Simulation summary

WTiO4 in Pmc2_1; PBEsol; B0: 40 GPa